DFT results

Q: What does r2SCAN+rVV10 give for the band of the bend of CH bonded to two C and Co (mixed with the C-C stretch of CH bonded to two C and Co; the 4th highest in wavenumber of 6 such; 2 modes per cell) at the reacting site after the step CoCp(CO)2 → Co(C5H5)(CO)* + CO* on bare Mo(110) surface (1.1 nm² cell) (remark: the product may have lower forms)?
A: The share of the named motion in the band is 60 %.

Q: What does r2SCAN+rVV10 on r2SCAN geometries give for (10-10) cleavage through a layer of substitutional Cd on Al sites in aluminum nitride (AlN) (P63mc, no. 186) (wurtzite structure, 1.62 Cd per nm² or 1 per 4 primitive cells of the plane, neutral cell, cut between atomic planes 1.79 Å apart, with Al and N outermost on both sides) (remark: not checked against measurements; may depend on the slab's thickness)?
A: The change in the relaxed work of separation per Cd atom (its segregation energy from the crystal to the new surface, negative if it embrittles) is -2.01 eV, the relative change in the relaxed work of separation (from the pure crystal's) is -10.0 % and the relaxed work of separation (both faces together) is 4.72 J/m².

Task: estimate the ωB97M-V//r2SCAN+rVV10 result for H2O2 adsorbed on Si(111), with one Cl on each top Si atom (coverage 0.87 per nm², intact) (remark: not checked against measurements; at best metastable, as a reacted form is lower in r2SCAN+rVV10).
Answer: adsorption energy (negative if bound) -0.19 eV

Q: What does r²SCAN give for W on Zr's site in ZrSiO4 (I41/amd) (remark: the spin is unsure)?
A: The local moment on the W atom (charge -1, in its PAW sphere) is 0.96 μB.

Task: estimate the r²SCAN result for one helium atom introduced into the amorphous TiN structure (mean over cells, at the most stable site) (remark: a learned potential made the glass).
Answer: distance from He to the nearest host atom 2.21 Å and coordination number of He 6.5

Q: What does PBE0-D3(BJ)//ωB97X-D3(BJ) give for the reactant complex of the gas-phase addition Mo((CH3)3CN)2Cl2 + NH3 → Mo((CH3)3CNH)((CH3)3CN)(NH2)Cl2 (singlet) (remark: not checked against measurements)?
A: The enthalpy at 298 K relative to the separated reactants is -64.5 kJ/mol.

Task: estimate the HISS result for O-site N in amorphous Ga-Zn mixed oxide ([Ga]:[Zn] = 5:1) (at an O site originally bonded to Ga at 1.81 Å, Ga at 1.92 Å, Zn at 2.02 Å) (remark: a learned potential made the glass; not checked against measurements, and a related check on crystals missed; a single hole may be bound too weakly; one site in one model).
Answer: effective correlation energy U 0.15 eV

Task: estimate the LDA result for a parallel bilayer of H-WTe2 on PtS2 in AbC BcB stacking (sites lettered from the bottom, anions in capitals, strained to a common lattice) (remark: not checked against measurements).
Answer: energy relative to AbC AbA stacking -19.45 meV per unit cell, interlayer spacing between the facing atomic planes 3.028 Å, electrostatic potential step (vacuum above minus below) 386.3 mV, interlayer shear mode of rigid layers 18.3 cm-1 and interlayer breathing mode of rigid layers 29.8 cm-1

Task: estimate the PBEsol result for beryllium-doped HfO2 in the polar Pca2_1 phase, Be on 3.12% of cation sites with compensating V_O on 1.56% of O sites (clamped to the polar phase's (001) plane at +2% biaxial strain, in its own lowest orientation, one quasi-random Hf31BeO63 cell) (remark: not checked against measurements).
Answer: shortest edge of the pseudocubic cell 4.965 Å, middle edge of the pseudocubic cell 5.133 Å and longest edge of the pseudocubic cell 5.334 Å

Q: What does HSE06 on r2SCAN geometries give for an O atom (bonded to 1 Ga and 2 Zn; to 1 Ga and 3 Zn without the defect; 2.79 Å from the defect) at an O vacancy with one H 3.9 Å away (charge -1; as H on metal; the missing O was bonded to 4 Zn; the metals nearest to the vacant site are Zn at 1.6 Å, Zn at 1.8 Å, Zn at 1.9 Å, Zn at 2.1 Å and Zn at 2.9 Å) in amorphous Ga-Zn oxide (Ga:Zn = 1:2) (remark: such values missed their lab check; a learned potential made the glass; it may ionize in a larger cell; metals trap two of the electrons, and in HSE06 such forms are almost never as stable as charge +1)?
A: The quadrupole coupling C_Q of ¹⁷O is 4.44 MHz.

Q: What does ωB97M-V/C-PCM//B3LYP-D4 give for the NH3-promoted aqueous-phase hydrolysis of the Ge-Si linkage in the GeH(SiH3)2-SiH3 cluster representing SiGe (3 further explicit waters, etchant at 1 mol/L, direct path with no adduct) (remark: this method missed its lab check)?
A: The Gibbs energy of the reactant complex relative to the separated reactants (25 °C) is 34.5 kJ/mol, the Gibbs energy of the first transition state relative to the separated reactants (Ge-O forms, Ge-Si breaks and H transfer, 25 °C) is 182.9 kJ/mol, the Gibbs energy of the intermediate relative to the separated reactants (with the bond broken and a new group on the center, 25 °C) is 159.3 kJ/mol, the Gibbs energy of the second transition state relative to the separated reactants (H transfer, 25 °C) is 166.6 kJ/mol and the Gibbs energy of the product complex relative to the separated reactants (25 °C) is 46.9 kJ/mol.

Task: estimate the HSE06 on r2SCAN geometries result for an In atom (bonded to 5 O; 3.61 Å from the defect) at an O vacancy (charge +2; the missing O was bonded to 2 In and 1 Ga; nearest metals Ga at 2.0 Å, In at 2.0 Å, In at 2.5 Å, In at 3.4 Å and In at 3.4 Å) in In-Ga-O in the amorphous phase (In:Ga at. ratio 2:1) (remark: such values missed their lab check, which had only other elements; a learned potential made the glass).
Answer: quadrupole coupling C_Q of ¹¹⁵In -164 MHz

Q: What does transition-state theory on RPBE give for a single silver adatom at an A-type step, with its square microfacet, on Ni(111) (remark: the same calculation in r2SCAN+rVV10 missed its lab check on barriers)?
A: The rate per path of descending the step by a hop (25 °C) is 3.2e+06 s⁻¹, the rate per path of descending the step by a hop (100 °C) is 4.2e+07 s⁻¹, the rate per path of descending the step by a hop (250 °C) is 7.7e+08 s⁻¹ and the rate per path of descending the step by a hop (400 °C) is 3.9e+09 s⁻¹.

Q: What does PBEsol give for Pca2₁ ZrO2 with 6.25% Al on cation sites and 3.12% Cl on anion sites (stress-free, one quasi-random Zr30Al2O62Cl2 cell, lowest unconstrained path found for polarization reversal in 32 formula units) (remark: not checked against measurements)?
A: The switching barrier is 50.6 meV per formula unit.

Q: What does RPBE//r2SCAN+rVV10 give for the reaction Hf* + 4 F* + 3 Hacnac(g) → Hf vacancy + HfF(acnac)3(g) + 3 HF(g) (acnac = 4-iminopent-2-en-2-olate) at a top Hf atom (originally bonded to 6 F) on HfF4 (100) surface (1.52 nm² cell) (remark: r2SCAN+rVV10 missed its lab check on which materials etch)?
A: The overall reaction energy per atom removed is 2.32 eV.

Task: estimate the PBEsol on HSE06 geometries result for interstitial W in zinc-blende GaAs (F-43m) (charge +3, spin 3/2, about Td symmetry, nucleus: Ga with 4 As at 2.44 to 2.47 Å, 6.23 Å from the atom with the most spin, mean of 12 alike) (remark: the isotropic part lacks core polarization).
Answer: isotropic ⁶⁹Ga hyperfine coupling a 2.29 MHz and axial ⁶⁹Ga hyperfine coupling b (A∥ = a + 2b) 0.21 MHz

Task: estimate the r2SCAN on HSE06 geometries result for Ga-site Rh in IGZO (InGaZnO4) (P2/m, no. 10) (Ga and Zn ordered in rows, charge -1, spin 1/2, about Cs symmetry, nucleus: O with 1 Ga at 1.81 Å, 2 Zn at 1.95 to 2.19 Å and 1 Rh at 2.09 Å, 2.09 Å from the atom with the most spin, mean of 2 alike) (remark: in a test radical the isotropic part was over 25% off the all-electron value).
Answer: isotropic ¹⁷O hyperfine coupling a -3.73 MHz and axial ¹⁷O hyperfine coupling b (A∥ = a + 2b) -5.35 MHz

Task: estimate the PBEsol result for Ca-doped tetragonal (P42/nmc) HfO2 with Ca on 6.25% of cation sites and compensating vacancies on 3.12% of O sites (clamped to the polar phase's (111) plane at -2% biaxial strain, in its own lowest orientation, one quasi-random Hf30Ca2O62 cell) (remark: the same calculation in r2SCAN+rVV10 missed its lab check; the tetragonal cell is distorted, and is tetragonal only on average).
Answer: energy relative to the polar Pca21 film -37.8 meV per formula unit

Q: What does HSE06 on r2SCAN geometries give for an In atom (bonded to 5 O; 3.50 Å from the defect) at an O vacancy holding two H (charge +2; as one H on metal and a hydroxyl; the missing O was bonded to 2 In and 1 Ga; nearest metals Ga at 1.9 Å, In at 2.3 Å, In at 2.4 Å, In at 3.4 Å and Ga at 3.5 Å) in amorphous In-Ga oxide (In:Ga = 1:2) (remark: such values missed their lab check, which had only other elements; a learned potential made the glass; includes a lasting rearrangement of the glass)?
A: The quadrupole coupling C_Q of ¹¹⁵In is 72 MHz.

Task: estimate the PBEsol ΔSCF on r2SCAN+rVV10 geometries result for a C atom (in CH3O; bonded to 3 H and O) of reacted MeOH (split into CH3O (on Hf) and H (on O)) on bare amorphous HfO2 (coverage 0.84 per nm²) (remark: not checked against measurements; one small patch, and a learned potential made the glass; other products may be lower).
Answer: core-level C 1s binding-energy shift (relative to C bonded to 3 H and O in gaseous MeOH) -1.44 eV

Task: estimate the r2SCAN on HSE06 geometries result for the complex formed by Sn-site Ga and Sn-site Ga in cassiterite (tin dioxide) (charge -1, spin 1/2, about Cs symmetry, nucleus: Sn with 6 O at 2.06 to 2.08 Å, 4.68 Å from the atom with the most spin).
Answer: net spin on the atom (in its Voronoi cell) -0.001 electrons

Q: What does r²SCAN give for an O atom (bonded to 1 In and 2 Ga; 3.39 Å from the defect) at an O vacancy holding one H (charge -1; as H on metal; the missing O was bonded to 1 In, 2 Ga and 1 Zn; nearest metals Ga at 1.7 Å, Zn at 2.1 Å, In at 2.3 Å, Ga at 2.6 Å and Ga at 3.4 Å) in amorphous In-Ga-Zn oxide (In:Ga:Zn = 1:4:1) (remark: such values missed their lab check; a learned potential made the glass; metals trap two of the electrons, and in HSE06 such forms are almost never as stable as charge +1; includes a lasting rearrangement of the glass)?
A: The quadrupole coupling C_Q of ¹⁷O is 5.20 MHz and the field-gradient asymmetry η is 0.68.

Task: estimate the ωB97M-V/SMD//B3LYP-D4 with no outer waters result for [WF(OH)3(H2O)2] in aqueous solution (distorted octahedral, triplet).
Answer: Wiberg bond order from W to F 0.55, lowest Wiberg bond order from W to hydroxide 0.73, highest Wiberg bond order from W to hydroxide 0.83, lowest Wiberg bond order from W to water 0.25 and highest Wiberg bond order from W to water 0.32

Task: estimate the LDA result for Ge-Sn co-doped m-ZrO2 (P21/c), 3.12 cat% Ge and 3.12 cat% Sn (stress-free, one quasi-random Zr30GeSnO64 cell) (remark: not checked against measurements).
Answer: energy relative to the polar Pca21 phase -34.1 meV per formula unit

Q: What does r2SCAN+rVV10 give for one Cd atom on substrate-free monolayer 1H-MoTe2 with an isolated O_Te point defect in the top Te sublayer (where it lands from above, in a periodic sheet of 63 atoms)?
A: The highest filled level relative to the vacuum (on the atom's side) is -5.17 eV and the lowest empty level relative to the vacuum (on the atom's side) is -4.05 eV.

Q: What does r2SCAN+rVV10 give for a single Mn atom adsorbed on Au(100)?
A: The distance to the nearest Au atom (at its lowest site) is 2.60 Å, the height above the clean surface's outermost atom (at its lowest site) is 1.49 Å, the Bader charge (at its lowest site) is 0.93 e and the magnitude of its Hirshfeld spin moment (at its lowest site) is 4.68 μB.

Task: estimate the rev-vdW-DF2 result for substitutional Rh at a site 4.6 Å below the Ru(10-10) surface (remark: this method missed its lab check on pure metals).
Answer: substitution energy (Rh taken from solid Rh, Ru returned to solid Ru) -0.06 eV

Q: What does rev-vdW-DF2 give for a bilayer of HfSSe (S-Hf-Se from the bottom) on HfS2 midway between AbC AcB and AbC BaC stacking (sites lettered from the bottom, anions in capitals, strained to a common lattice) (remark: not checked against measurements; sensitive to the choice of valence shells)?
A: The energy relative to AbC AcB stacking is 11.14 meV per unit cell and the interlayer spacing between the facing atomic planes is 3.104 Å.

Q: What does HSE06 on r2SCAN geometries give for an O atom (bonded to 2 Ga and 1 Zn; 3.96 Å from the defect) at interstitial H (charge +1; as a hydroxyl; nearest metals Zn at 2.4 Å, Ga at 2.4 Å, Zn at 2.4 Å, Ga at 2.6 Å and Zn at 3.0 Å) in Ga-Zn-O in the amorphous phase (Ga:Zn at. ratio 1:1) (remark: such values missed their lab check; a learned potential made the glass)?
A: The quadrupole coupling C_Q of ¹⁷O is 4.85 MHz.

Q: What does r2SCAN+rVV10 give for a shorted capacitor of polar (Pca21) Hf0.5Zr0.5O2 (001) between O-ended IrO2(100) electrodes (8 cation planes thick, ordered alloy, rutile IrO2 strained to fit the film, abrupt single-domain model, polarization counted from cubic fluorite, with 1/2 O added for each outermost cation at its top interface, polarized toward the top interface) (remark: not checked against measurements)?
A: The mean out-of-plane polar cation-anion offset in the bulk is 0.29 Å.

Task: estimate the harmonic transition-state theory on rev-vdW-DF2 result for the reaction Ru(Me-amd)2(CO)2* + H* → Ru(Me-amd)(CO)2* + HMe-amd* on Ru/Si-terminated CsCl-type RuSi(110) (HMe-amd: N,N'-dimethylacetamidine, Me-amd: N,N'-dimethylacetamidinate) (remark: this method missed its lab check on barriers; the saddle is only one stage's, and another may be higher; the barrier may be far too high, as the path may not begin at the reactant's lowest pose; DFT didn't follow the whole path).
Answer: log10 of the forward rate constant in s⁻¹ (300 °C, per site at unit coverages) 8.7 and log10 of the forward rate constant in s⁻¹ (400 °C, per site at unit coverages) 9.5

Q: What does r2SCAN ΔSCF give for a Ga atom (with a share of the trapped electrons; neighbours O at 1.88, 1.88 and 1.97 Å; nearest metal Ga at 2.45 Å; 3.74 Å from the defect) at interstitial H (charge -1; as a hydroxyl; nearest metals Ga at 2.3 Å, Ga at 2.5 Å, Ga at 2.7 Å, Ga at 2.8 Å and Ga at 3.0 Å) in amorphous Ga2O3 (remark: not checked against measurements; a learned potential made the glass; metals trap two of the electrons; includes a lasting rearrangement of the glass; without the cell's charged background, about 0.2 eV higher per unit of positive charge)?
A: The core-level Ga 2p binding-energy shift (relative to its element's mean in the defect-free film) is -0.44 eV.